First-principles data

* pristine (110) facet of rutile-phase SnO2, etch step CF4(g) → CF3 (on 1 O) + F (on 1 Sn) (CF4 breaking its C-F bond), simulation cell of 1.29 nm²: r²SCAN+rVV10 (remark: sensitive to the slab's thickness) F-C distance at the transition state (a bond that the reaction breaks) 2.22 Å, lower bound on the transition state's imaginary frequency 220 cm-1
* adsorbate-free monoclinic ZrO2(001), etch step CH3F(g) → CH3 (on 1 O) + F (on 2 Zr) (CH3F breaking its C-F bond), simulation cell of 1.07 nm²: r²SCAN+rVV10 (remark: the surface is metastable, as it has a lower form) F-C distance at the transition state (a bond that the reaction breaks) 2.01 Å, lower bound on the transition state's imaginary frequency 529 cm-1